Calculated properties

## MgZn₃O₄ (P3m1)
RPBE results
remark: doubtful: the differences between the cells may be largely numerical noise or rounding
mean electron mass: 0.24 electron masses

## AgYSi2O6 (P4/mmm), at 4 GPa
PET-OMat-S (machine-learned potential) results
bulk modulus: 242 GPa

## HfNb5C5 (Cm)
PET-OMat-S (machine-learned potential) results
bulk modulus: 222 GPa

## Ag₂CuSn (P3m1), at p = 8 GPa
r²SCAN results
density of states within about 0.4 eV of the Fermi level: 0.320 states/eV per atom

## BeSc₂P₂S (P-6m2)
GGA-PBE results
lowest optical phonon at the zone centre (negative if imaginary): 37.62 cm⁻¹

## Na₂TiMoO₆ (R3)
PET-OMAD-S (machine-learned potential) results
elastic constant C11: 199.4 GPa
elastic constant C12: 81.23 GPa
elastic constant C13: 55.87 GPa
elastic constant C33: 184.5 GPa
elastic constant C44: 17.74 GPa

## Sn₂FeNbO₆ (P4/mmm)
r²SCAN results
net moment: 0.5 μB per atom

## TiSiO₄ (Cmmm), +0.8% isotropic strain within the (001) plane
WC results
computed smallest direct gap: 1.067 eV

## KSn2BiF2 (P-6m2), at 2 GPa
GGA-PBEsol results
volume: 21 Å³ per atom

## γ-InSe
PBE+D3(BJ) results
computed smallest direct gap: 0.286 eV
experimental value: smallest direct gap 1.35 eV (rhombohedral)

## Ga₄P₂AsSb (R3m)
PBEsol+D3(BJ) results
energy of formation: -0.2 eV per atom

## GeSiO4 (Cmmm), -1.5% biaxial strain in the (001) plane
PET-OMat-S+D3(BJ) (machine-learned potential) results
volume: 9 Å³ per atom

## Na₃VO₄ (I-42m), ε_biax = +2.4% in the (001) plane, all other strains zero
GGA-PBE results
energy relative to the unstrained cell: 5.225 meV/atom
mean in-plane stress, positive in tension: 2.148 GPa

## InGa₂AlP₄ (P-4m2), +1.5% [001] uniaxial strain
GGA-PBEsol results
lowest optical phonon at the zone centre (negative if imaginary): 68.43 cm⁻¹
mean electronic relative permittivity: 10.29
long-wavelength refractive index (mean over directions): 3.207

## Co2Ni2GeSi3 (Pm), -1.5% biaxial strain in the (001) plane
GFN1-xTB (tight binding) results
energy relative to the unstrained cell: 3.171 meV/atom
mean in-plane stress, positive in tension: -2.779 GPa

## W3MoO12 (P4), -3.6% biaxial strain in the (100) plane
GGA-PBEsol results
computed smallest direct gap: 0.809 eV